We ran ωB97X-D3(BJ) on gaseous SnCl(NMe2)2⁺ (singlet, cation of: chlorobis(dimethylamido)tin) (remark: a ground state's spin is unsure) and found that its tin–chlorine distance is 2.249 Å, its distance from the tin centre to a ligand nitrogen atom is 1.923 Å, its bond angle ∠(Cl–Sn–N) is 115 deg and its N–Sn–N valence angle is 130 deg.